First-principles data

[r²SCAN] TiPtAl (P63/mmc), (0001) surface, ending in Ti over PtAl: work function = 3.19 eV
[r²SCAN] Hf2CuSi4(1 1 0) slab (Cmcm), Hf termination above Si, Si and Cu: outer atoms move out from slab middle (Hf) = -0.21 Å
[r²SCAN+rVV10 with HSE06 band edges] Cs2TeI6 (Fm-3m), I vacancy, in equilibrium with the phases into which the crystal would decompose: formation energy with Fermi level at valence band top (charge +1) = -0.12 eV, formation energy with Fermi level at valence band top (charge 0) = 0.74 eV, formation energy with Fermi level at valence band top (charge -1) = 2.29 eV
[r²SCAN+rVV10] MgCd7Te8 (F-43m), (210) surface, ending in half a plane of Te over 4 Cd, from the bulk band edges: electron affinity = 4.69 eV
[r²SCAN+rVV10] Zr2TeSe3 (Cc): layer thickness between outermost nuclei = 3.39 Å, layer strain when freed = 0.0 %, layer spacing in the crystal = 6.57 Å, shortest contact between layers = 3.88 Å
[HSE] corundum (Al2O3), Ga dopant on an Al site complexed with a Ge dopant on an Al site (GaAl–GeAl): net spin moment (charge +1) = 0 μB, net spin moment (charge -1) = 0 μB
[r²SCAN] NaCuO (I4/mmm), Cu and Na on each other's sites, charge: 0: energy to exchange two nearby atoms = 1.64 eV
[r²SCAN+rVV10 with HSE06 band edges] Mg2CdZn2Te5 (I-4m2), Al on Mg's site, in the growth that favours it most (remark: further charges may be stable): formation energy with Fermi level in mid gap = 0.11 eV
[HSE] smithsonite (ZnCO3) (R-3c), Cu interstitial (Cu_i) (remark: further charges may be stable): transition level above valence band (+2/+1) = 1.08 eV, transition level below conduction band (+2/+1) = 4.74 eV, transition level above valence band (+1/0) = 4.79 eV, transition level below conduction band (+1/0) = 1.03 eV, transition level above valence band (0/-1) = 4.91 eV, transition level below conduction band (0/-1) = 0.92 eV
[r²SCAN with HSE06 band edges] SrAlF5 (P21/c), Y dopant on a Sr site (YSr), site 4e at 0.26 0.72 0.54: transition level above valence band (+1/0) = 8.78 eV, transition level below conduction band (+1/0) = 1.04 eV, transition level above valence band (0/-1) = 9.69 eV, transition level below conduction band (0/-1) = 0.13 eV
[r²SCAN] Mg4TiN4(0 0 1) slab (P-1), a half layer of Mg termination above N: calculated gap at face = 1.37 eV
[r²SCAN] Y2NiRu(0 0 1) slab (P4/mmm), a half layer of Ni termination above Y: outer atoms move out from slab middle (Ni) = -0.43 Å
[r²SCAN+U] HfV2MoO6(11-20) slab (R3), O termination above 2 O, from the bulk band edges: ionization potential = 4.66 eV
[r²SCAN+rVV10] RbNaS(1 0 1) slab (P4/nmm), Rb termination above Na: outer atoms move out from slab middle (Rb) = -0.19 Å
[r²SCAN with HSE06 band edges] Bi12SnO20 (I23), Pb on Bi's site: transition level above valence band (+1/-1) = 1.02 eV, transition level below conduction band (+1/-1) = 2.49 eV
[HSE] Ba2BiInSe5 (Cmc21), Mg dopant on an In site (MgIn): transition level above valence band (+1/-1) = 0.38 eV, transition level below conduction band (+1/-1) = 1.40 eV
[HSE] ZrSiO4 (I41/amd), N on O's site next to P on Si's site (remark: N_O–P_Si(+6) may not be converged; N_O(+5) can rearrange into a lower defect; N_O(+5) may not be converged; the host may rearrange around N_O(+5)): binding energy (positive if they attract) (N_O(+5) + P_Si(+1) → N_O–P_Si(+6)) = -2.23 eV
[r²SCAN+rVV10 with HSE06 band edges] ScInSe2 (R3m), missing In atom (VIn), in the growth that favours it most: formation energy with Fermi level at valence band top (charge 0) = 0.00 eV, formation energy with Fermi level at valence band top (charge -1) = 0.00 eV
[r²SCAN] beta-Si3N4, C dopant on a Si site complexed with a H interstitial (C_Si–H_i): transition level above valence band (+1/-1) = 2.22 eV, transition level above valence band (-1/-3) = 3.92 eV
[r²SCAN with HSE06 band edges] KH3Se2O8 (P21/c), interstitial H (H_i), in equilibrium with the phases into which the crystal would decompose: formation energy with Fermi level in mid gap = 0.69 eV
[r²SCAN] CaCuIn2(0 0 1) slab (Cmcm), In termination above In: work function = 4.09 eV
[r²SCAN+rVV10] Cs2MnSnTe4 (Fddd), (001) surface, ending in Cs over 2 Te: tensile surface stress averaged over directions = 0.1 N/m
[r²SCAN] Sc3As2Te(10-11) slab (P63/mmc), Te (out of AsTe) termination above Sc (out of 3 Sc), Sc, As (out of AsTe), Sc, As, AsTe and 3 Sc and, on the other side, Sc termination above As, Te (out of AsTe), 2 Sc (out of 3 Sc), Sc, As (out of AsTe) and As: mean surface energy = 1.01 J/m², mean tensile surface stress averaged over directions = 1.1 N/m
[HSE] LaCuOTe(1 0 1) slab (P4/nmm), Te termination above CuO, from the bulk band edges: ionization potential = 4.86 eV